Calculated properties

Sc5GaN6 in C2/m / PBEsol / average volume per atom 10.9 Å³/atom
K2BrI in P4/mmm / r2SCAN / electron effective mass 0.34 m₀
H₄MgCdO₄, nanosheet / PBE (remark: doubtful) / hole effective mass (harmonic mean over directions) 1.180 m₀
PbI₂ in No. 136 / HSE06 / theoretical Eg^dir 2.898 eV; vs measured: PbI2 (hexagonal, P-3m1): band gap = 2.32 eV (298 K)
defect chalcopyrite In₂ZnSe₄, +1% biaxial strain in the (001) plane / PBEsol / min. optical phonon freq. at Γ (imag. as negative) 65.30 cm⁻¹
In₄NP₂As in No. 160 / PBE / elastic tensor component C44 24.93 GPa
CsCl-type AlPd, -0.5% biaxial strain in the (110) plane / MEAM (force field) / strain energy Es 0.477 meV atom⁻¹ / average in-plane stress (σxx + σyy)/2 (tensile > 0) -1.167 GPa
Mg₃S₂Se in No. 164, +1% biaxial strain in the (11-20) plane / LDA / min. optical phonon freq. at Γ (imag. as negative) 109.5 cm⁻¹ / ε∞ (isotropic average) 5.894
HfVSe2Te2, sheet / PBE / magnetic moment 0.23 μ_B/atom
CoGe in P63/mmc / SevenNet-0 (machine-learned potential) (remark: doubtful: it relaxed to a cell whose proportions differ from the given one's by over 8%) / average volume per atom 13.7 Å³/atom
Ga₂PAs in No. 160, on the lattice of In2PAs / LDA (remark: doubtful) / elastic tensor component C44 32.34 GPa / Voigt-Reuss-Hill Poisson ratio ν_VRH -0.007 / polycrystalline longitudinal elastic wave velocity vl 4.163 km/s / transverse sound velocity vt of the polycrystalline aggregate 2.955 km/s / Debye temperature derived from elastic moduli 320.8 K
WMo3N4 in P-6m2, -4.5% uniaxial strain along [0001] / PBEsol / average volume per atom 9.7 Å³/atom
Mn₄CuMgO₈ in No. 216 / PBEsol / magnetic moment 0.64 μ_B/atom
zinc-blende SiGe / PBE / bulk modulus 74 GPa
NiVSi in No. 216, +3% biaxial strain in the (111) plane / PBEsol / average volume per atom 13.8 Å³/atom
Zr₃La₂K₂O₁₀ in No. 139 / CHGNet 0.3.0 (machine-learned potential) (remark: without LO-TO splitting) / highest-frequency Γ mode without LO–TO splitting 732 cm⁻¹